| Crystal | Space group | Case | Theory | Remark | Result |
|---|---|---|---|---|---|
| Hf₂TaSe₆ | No. 148 | two-dimensional (2D) nanosheet, 1 ML | HSE06+D3(BJ) | doubtful | density of states within about 0.2 eV of the Fermi level 0.359 states/eV per atom |
| wurtzite MgTe | - | Ir substitutional on Mg, 2.78% Ir substitution | HSE06 hybrid DFT | - | lattice constant a 4.571 Å; lattice constant c 7.436 Å; mean distance from the doped site to its 4 nearest neighbours 2.671 Å; change in volume per atom -0.433 % |
| Be₂Hg₂STe₃ | No. 25 | vanadium substitutional on Be (next to 4 Te), 1 out of 8 | r2SCAN+rVV10 | - | net spin moment of the cell 2.995 μB; largest spin moment on one atom 2.582 μB |
| YbNiAl | No. 189 | (101̄0) face, film thickness 5.7 Å | GGA-PBEsol | doubtful | density of states within about 0.2 eV of the Fermi level 2.008 states/eV per atom |
| KCO₂H | No. 63 | (100) face, film thickness 11.7 Å | BLYP | - | ionization energy 6.7 eV |
| WO₃ | No. 57 | Mo substitutional on W, 1 out of 8 | r2SCAN meta-GGA | - | lattice constant a 3.916 Å; lattice constant b 7.681 Å; lattice constant c 7.436 Å; mean distance from the doped site to its 6 nearest neighbours 1.929 Å; change in volume per atom 0.190 % |
| MgLaAg₂ | No. 194 | (112̄0) face, film thickness 9.6 Å | GGA-PBEsol | - | work function 3.4 eV |
| CoPdNi₂ | No. 160 | (112̄0) face, film thickness 6.4 Å | HSE06 hybrid DFT | doubtful: the cells may be in different spin or electronic states, so their differences needn't come from the stated change | net moment 1.0 μB/atom |
| Cs2In2As2S | - | (110) film, about 12 Å thick (on the ordered crystal's own axes), with K for the outermost Cs | GGA-PBEsol | - | electron affinity 2.8 eV |
| D03 V₃Al | - | neutral vanadium antisite on the Al site, 32-atom supercell, V-rich conditions | MACE-MPA-0 (machine-learned potential) | - | defect formation energy -0.3 eV |
| InGa₃N₂As₂ | No. 6 | - | DFT-LDA | - | density of states within about 0.4 eV of the Fermi level 0.109 states/eV per atom |
| TaCl4 | C2/m | neutral Ta interstitial, 40-atom cell | r2SCAN+D3(BJ) | - | largest shift of a host atom 0.425 Å |